Calculated properties

Na2Pd3P in P4332 by RPBE (remark: −1.18 eV on another face) -> adsorption energy of OH by RPBE -0.90 eV
Li₂HgAl₂S₅ (501) in C222₁, orthorhombic by r2SCAN -> surface energy 0.58 J/m2
Mg₁₅ZnS₁₆ in Cmm2, orthorhombic by r2SCAN -> electrons' distance to the next band at their edge 0.26 eV, holes' least distance to the next band, among the states near their edge 0.00 eV, hole mass in the lightest direction 1.68 mₑ, hole mass in the heaviest direction 2.65 mₑ, distance from the holes' edge to the other spin's 0.00 eV, holes' distance to the next band at their edge 0.01 eV
MgCd3Sb8Si2Br16 in P3m1, (0001) surface by r2SCAN+rVV10 -> surface energy 0.10 J/m2
WB₆O₁₂ in R-3, rhombohedral by r2SCAN -> bulk modulus 16 GPa
GdIn₃Ga₈ClF₃₅ in P1, triclinic by r2SCAN -> formation energy -2.92 eV/atom
Ni₄Al₃Si in P-3m1, trigonal by r2SCAN -> volume 12.3 Å³/atom
Zr₂Ni₃Si₅ in Ibam, orthorhombic by r2SCAN -> volume 13.8 Å³/atom
TiWMnCo₃Ge₃ (010) in Pmn2₁, orthorhombic by r2SCAN -> adsorption energy of whole NH3 in r2SCAN -0.93 eV
Ba₂MgH₂O₂ in I4/mmm, tetragonal by HSE06 -> formation energy -1.72 eV/atom
Cu₂O in Ima2, orthorhombic by r2SCAN+U+rVV10 -> net magnetic moment 0.00 μB/atom
Mn₂AlSi₂ in C2/m, monoclinic, spin-unpolarized by r2SCAN -> volume 12.7 Å³/atom
Zn₂Ti₃O₈ in Cmc2₁, orthorhombic by r2SCAN -> volume 10.8 Å³/atom
Ca2LaNi5 in P-3m1 by r2SCAN+rVV10 (remark: the magnetic order is undecided) -> largest atomic moment 0.40 μB, magnetisation 0.03 T, size of the spin polarisation at Fermi level 9 %, lead of parallel spins over the best other order -2 meV per magnetic atom
Ba₂O (0001) in P-3m1, trigonal by r2SCAN+rVV10 -> work function 3.19 eV
Na₃CaMg₅Al₃P₈ in P1, triclinic by HSE06 -> theoretical band gap 2.42 eV
Cs₂Hf₄Sb₄ON in P4/mmm, tetragonal by r2SCAN -> volume 28.5 Å³/atom
ScGaTe₃ in R3m, rhombohedral by r2SCAN+rVV10 -> net magnetic moment 0.00 μB/atom
Ta₄Sn₂C₃ in P-3m1, trigonal by r2SCAN -> density 11.57 g/cm³, cohesive energy 7.25 eV/atom, states at Fermi level 0.30 per eV per atom
SrLa4O6 in Cmcm by r2SCAN -> net magnetic moment 0.00 μB/atom
BiScS₃ in Pnma, orthorhombic by HSE06+D3 -> volume 22.1 Å³/atom
Cs₂TeF₆ (111) in Fm-3m, cubic by r2SCAN+rVV10 -> semilocal ionisation energy 5.47 eV, semilocal electron affinity 0.96 eV
Y₄Bi₄AuInSn₆O₂₈ in P1, triclinic by r2SCANh -> volume 13.2 Å³/atom
MgZnTeSe in P3m1, trigonal by HSE06 -> theoretical least direct gap 2.15 eV, theoretical band gap with spin-orbit coupling 1.85 eV, density 4.43 g/cm³, energy above competing phases 14 meV/atom
Ag₄Mg₁₄InSbTe₂₀ in I-4, tetragonal by r2SCAN+rVV10 -> volume 33.3 Å³/atom
HgNbO3 in Pm-3m by r2SCAN -> net magnetic moment 0.00 μB/atom
AgCo₂Se₄ in Fd-3m, cubic by r2SCAN+rVV10 -> shear modulus 23 GPa, Young's modulus 64 GPa
NaSr₆O₆(O₂) in Cm, monoclinic by r2SCAN -> density 4.54 g/cm³, energy above competing phases 48 meV/atom, cohesive energy 4.82 eV/atom
CdZnGe₂P₄ in I-4, tetragonal by DD-RSH-CAM with spin-orbit coupling -> theoretical excess of the least direct gap over the band gap by DD-RSH-CAM 0.05 eV
Ag₂TiTe₃ (021) in C2/m, monoclinic by r2SCAN+rVV10 (remark: perhaps lowered by a distortion) -> surface energy 0.24 J/m2
RbZn₇Pd₇TaF₄₈ in R3, rhombohedral by r2SCAN0 -> net magnetic moment 0.00 μB/atom
Mn4GaB4 in Immm by r2SCAN -> volume 9.3 Å³/atom